Computed values

1. amorphous oxide of In and Zn in the atomic ratio 1:3, Zn atom (bonded to 5 O; 3.78 Å from the defect) at an O vacancy holding one H (charge -1; as H on metal; the missing O was bonded to 2 In and 2 Zn; nearest metals Zn at 1.8 Å, In at 2.0 Å, In at 2.3 Å, Zn at 2.4 Å and Zn at 3.3 Å): r2SCAN (remark: not checked against measurements; a learned potential made the glass; it may ionize in a larger cell; metals trap two of the electrons, and in HSE06 such forms are almost never as stable as charge +1; without the cell's charged background, about 0.2 eV higher per unit of positive charge; with the core hole its sign may differ) initial-state Zn 1s core-level shift (CLS) from the mean Zn binding energy in the defect-free film 0.09 eV, defect-induced initial-state shift in the Zn 1s binding energy of the same atom 0.16 eV
2. amorphous oxide of Ga and Zn in the atomic ratio 5:1, Ga atom (with a share of the trapped electrons; neighbours O at 1.85, 1.88 and 1.91 Å; nearest metal Ga at 2.48 Å; 3.45 Å from the defect) at interstitial H (charge -1; as a hydroxyl; nearest metals Ga at 2.6 Å, Zn at 2.7 Å, Ga at 3.1 Å, Ga at 3.2 Å and Ga at 3.3 Å): HSE06 ΔSCF on r2SCAN geometries (remark: not checked against measurements; a learned potential made the glass; metals trap two of the electrons, and in HSE06 such forms are almost never as stable as charge +1; includes a lasting rearrangement of the glass; without the cell's charged background, about 0.2 eV higher per unit of positive charge) core-electron binding energy shift ΔCEBE of Ga 2p from the Ga mean in the defect-free film -0.56 eV
3. Y(EtCp)3 adsorbed on α-cristobalite SiO2(101) with 4.9 single silanols per nm², coverage 0.61 per nm², intact: r2SCAN+rVV10 (remark: this method missed its lab check) adsorption energy, defined as E(adsorbate/surface) − E(surface) − E(free adsorbate) -1.36 eV
4. amorphous InGaZnO<sub>4</sub> (a-InGaZnO<sub>4</sub>), Zn atom (bonded to 3 O and 1 H; to 4 O without the defect; 1.73 Å from the defect) at interstitial H (charge -1; as H on metal; nearest metals Zn at 1.7 Å, Zn at 1.7 Å, Ga at 2.2 Å, In at 2.8 Å and In at 3.0 Å): LAK on r2SCAN geometries (remark: such values missed their lab check; a learned potential made the glass; usually not the lowest form at this charge) zinc-67 quadrupolar coupling C_Q 16.8 MHz
5. gaseous MoCp(OH)2, name: (cyclopentadienyl)dihydroxomolybdenum: B2GP-PLYP-D3(BJ)//ωB97X-D3(BJ) (remark: not checked against measurements; a ground state's spin is unsure) vertical IP 6.32 eV, AIE 6.08 eV, vertical EA 0.20 eV, adiabatic electron affinity EA_ad 0.86 eV
6. gas-phase DEA pathway of MoO(NH<sub>2</sub>)<sub>2</sub> with MoO(NH<sub>2</sub>)⁻ as the ionic fragment and NH<sub>2</sub> as the neutral fragment: PBE0-D3(BJ)//ωB97X-D3(BJ) (remark: not checked against measurements; a ground state's spin is unsure) E<sub>th</sub> (thermochemical, 0 K) 2.72 eV
7. gas-phase silylation Ru(EtCp)(dmpd) + SiH4 → Ru(EtCp)(SiH3) + Hdmpd, Hdmpd: 2,4-dimethyl-1,3-pentadiene, dmpd: 2,4-dimethylpentadienyl: transition-state theory with Eckart tunneling on r2SCAN-D4//ωB97X-D3(BJ) (remark: not checked against measurements; in ωB97M-V at 300 °C it's limited by the products' separation, so only an upper bound) log₁₀ of the second-order rate constant (cm³ molecule⁻¹ s⁻¹) in the infinite-pressure limit at 100 °C -34.9, log₁₀ of the second-order rate constant (cm³ molecule⁻¹ s⁻¹) in the infinite-pressure limit at 200 °C -28.5, log₁₀ of the second-order rate constant (cm³ molecule⁻¹ s⁻¹) in the infinite-pressure limit at 300 °C -24.4, log₁₀ of the second-order rate constant (cm³ molecule⁻¹ s⁻¹) in the infinite-pressure limit at 400 °C -21.5
8. wurtzite CdS, ruthenium substitutional on cadmium: DD-RSH-CAM (remark: less sure for a partly filled d or f shell; a charge may not be stable) (+/2+) defect level above the top of the valence band 0.87 eV, (+/2+) defect level below the bottom of the conduction band 1.94 eV, (0/+) defect level above the top of the valence band 0.89 eV, (0/+) defect level below the bottom of the conduction band 1.92 eV
9. Si<sub>3</sub>H<sub>8</sub> adsorbed on the CH<sub>2</sub>CHCH<sub>2</sub>-precovered Si-terminated CoSi<sub>2</sub>(111) surface (6.3 CH<sub>2</sub>CHCH<sub>2</sub>/nm²), periodic surface cell of 1.12 square nanometres: r2SCAN+rVV10//rev-vdW-DF2 (remark: the same calculation in rev-vdW-DF2 missed its lab check on clean surfaces; the surface itself rearranges; the search may have missed a lower arrangement of the layer) energy of adsorption (negative = exothermic) -0.44 eV, adsorption energy difference from the bare surface (positive if weaker) 0.06 eV
10. gaseous SiMe2(SiH3), name: dimethyl(silyl)silicon: CCSD(T)//ωB97X-D3(BJ) (remark: not checked against measurements) vertical IP 7.38 eV, AIE 6.55 eV, vertical EA 0.75 eV, adiabatic electron affinity EA_ad 1.39 eV, VDE (anion) 1.97 eV
11. A-type La<sub>2</sub>O<sub>3</sub>, ruthenium at an interstitial site: r2SCAN (remark: the spin is unsure; a lower state may be missing) Ru site-projected magnetic moment inside the PAW augmentation sphere, defect charge +6 1.08 μB, Ru site-projected magnetic moment inside the PAW augmentation sphere, defect charge +5 1.96 μB, Ru site-projected magnetic moment inside the PAW augmentation sphere, defect charge +3 0.85 μB, Ru site-projected magnetic moment inside the PAW augmentation sphere, defect charge +1 0.85 μB
12. wurtzite ZnO, phosphorus substitutional on zinc, μ<sub>i</sub> = μ<sub>i</sub>(pure element) for every species: r2SCAN with HSE06 band edges (remark: an unsure finite-size correction; not checked against measurements) ΔH<sub>f</sub> (E<sub>F</sub> = E<sub>VBM</sub> + E<sub>g</sub>/2) -2.21 eV, preferred defect charge q with the electron chemical potential at mid-gap 3 e
13. scission of surface-bound COH into surface-bound OH and a carbon adatom on the Al/Sc termination of Al<sub>3</sub>Sc(111): optB88-vdW//rev-vdW-DF2 (remark: the same calculation in rev-vdW-DF2 missed its lab check; no saddle, as the path falls straight to the products) energy barrier of the proposed pathway from the adsorbed reactant 0.44 eV
14. gas-phase reaction ZrCl(NH2)3 → Zr(NH2)3 + Cl: r2SCAN-D4//PBE0-D3(BJ) (remark: not checked against measurements) bond dissociation energy at 298 K (as an enthalpy) 507.0 kJ/mol
15. a-InGaZnO (In:Ga:Zn = 5:1:6) with one O atom replaced by N, O site coordinated by two Zn (2.02, 2.24 Å) and two In (2.14, 2.36 Å) in the pristine host: r2SCAN (remark: a learned potential made the glass; not checked against measurements, and a related check on crystals missed; a single hole may be bound too weakly; one site in one model) correlation energy U -0.32 eV
16. Cu<sub>2</sub>O(100) with 5.6×10¹⁴ cm⁻² bridging OH (copper native oxide model), reaction Ru(EtCp)2 → C14H17Ru* + H* (by C-H scission, and then H2O leaves to the gas; Ru(EtCp)2 = bis(ethylcyclopentadienyl)ruthenium) at a full inhibitor layer of aniline (bound by aniline + OH* → C6H6N* + H2O; 4.2 per nm²), less one molecule per cell,, A = 1.43 nm², P = 10 Pa: transition-state theory on HSE06-D3(BJ)//r2SCAN+rVV10 (remark: not checked against measurements; with estimated vibrations) −k<sub>B</sub> d ln k<sub>des</sub>/d(1/T) of the gaseous product at 250 °C 1.06 eV, log10 of the desorption rate constant of the gaseous product in s⁻¹ at 250 °C 6.2